compound & space group & method & result \\
\hline
LiAlTiO4 & Imma & r²SCAN & atomic volume 9.8 Å3/atom \\
(20$\bar{3}$) monoclinic Pd$_5$P surface & C2/m, no. 12 & r²SCAN & surface energy per unit area 1.32 J m⁻² \\